DFT results

Task: estimate the PBEsol result for TiSiO4 (space group I-4m2, tetragonal).
Answer: orientationally averaged electronic relative permittivity εr,∞ 2.597, directionally averaged long-wavelength refractive index 1.612 and birefringence (ne − no) 0.000

Q: What does HSE06 give for La2CoRh2Ni (space group C2/m, monoclinic) (remark: without LO-TO splitting)?
A: The maximum zone-center phonon frequency (no LO-TO splitting) is 248 cm⁻¹.

Task: estimate the HSE06 result for Hg3In3As2PSe3 (space group Cm, monoclinic).
Answer: theoretical direct gap Eg,dir 0.354 eV

Task: estimate the LDA result for chalcopyrite MgGeAs2.
Answer: cell volume per atom 24 Å3/atom